Calculated properties

A neutral Zr-site vacancy (V_Zr) in a sheet of Br1 H1 S1 Zr1 (48-atom cell) was studied in PBEsol (remark: doubtful), where its E_vac − E_CBM equals 4.96 eV.

The (010) facet of Ag1 Au1 K2 O4 in Amm2 (4.3 Å film) was studied in HSE06, where its surface energy γ equals 0.16 J m-2.

A neutral P self-interstitial (P_i) in As1 In8 P7 in Pmmm (32-atom cell, from the pure elements) was studied in PET-MAD-S 1.6 (machine-learned potential), where its E_f equals 0.82 eV.

Within r²SCAN+D3(BJ)-ATM, Se substituting for Br (Se_Br) in Br1 H1 I1 Y1 in P63mc (1 in 8) (remark: doubtful) is found to have a net spin magnetic moment per cell of 0.905 Bohr magnetons and a largest local spin magnetic moment μ_spin of 0.374 Bohr magnetons.

A neutral Sn-site vacancy (V_Sn) in Ge3 Sn1 Te4 in Pm (32-atom cell) was studied in r²SCAN+SOC, where its calculated largest gap near EF equals 0.503 eV and its calculated gap between the highest occupied and lowest unoccupied levels equals 0.000 eV.

Within PBEsol, the (010) facet of C2 Fe2 La1 in Fddd (4.3 Å film) is found to have a surface energy γ of 1.54 J m-2.

The (100) facet of Fr1 Rb2 Ta1 Te4 in I-42m (8.7 Å film) was studied in r2SCAN, where its surface energy γ equals 0.17 J m-2.

Co1 Cu3 Ni3 in R3m was studied in rMS-RPBEl, where its D(E) averaged from about 0.4 eV below to about 0.4 eV above EF equals 0.802 states/eV per atom, its spin polarization near EF equals -59.34 % and its largest local spin magnetic moment μ_spin equals 1.816 Bohr magnetons.